Calculated properties

According to DFT-PBE, Nb₂MgO₆ (Cmmm, #65) has an energy difference ΔE with respect to the P4̄21m ordered configuration of 33.34 meV/atom.